The band of the Si-O stretch of OH bonded to Hf and Si (one mode per cell) at the reacting site after the step Ge-O-H* + Hf(NMe2)4 → Ge-O-Hf(NMe2)3* + HNMe2 (earlier: GeCl4 binds at O-H and loses Cl as HCl, then H2O replaces the grafted group's Cl with OH, releasing HCl (three times)) on (101) surface of α-cristobalite SiO₂ with 4.9 Q³ silanols/nm² (1.6 nm² surface cell) was studied in DFT-PBEsol (remark: the product may have lower forms), where its mean length of the stretching bonds equals 1.663 Å.